{"formula": "Zn₂AgBa", "sg": "R3̄m, rhombohedral", "xc": "vdW-DF-C09", "ΔHf [eV atom⁻¹]": -0.16}